Computed values

Task: estimate the HSE06 ΔSCF on r²SCAN geometries result for the O-Mg pair (O_{N}–Mg_{B}) in hexagonal BN (at the measured lattice, charge 0, atom: Mg with 3 N at 1.88 to 2.18 Å and 1 O at 1.92 Å, part of the defect) (remark: such values missed their lab check, which had only other elements; the frozen core may make Mg's shifts 10 to 20% too large).
Answer: Mg 2p core-level binding energy shift relative to substitutional Mg on the B site in charge state -1 2.01 eV

Q: What does HSE06 ΔSCF on r²SCAN geometries give for the O-Mg pair (O_{As}–Mg_{Ga}) in cubic GaAs (charge 0, atom: Mg with 1 O at 2.00 Å and 3 As at 2.60 to 2.64 Å, part of the defect) (remark: such values missed their lab check, which had only other elements; one k-point can split like atoms by about 0.3 eV; the frozen core may make Mg's shifts 10 to 20% too large)?
A: The Mg 2p core-level binding energy shift relative to substitutional Mg on the Ga site in charge state -1 is 1.11 eV.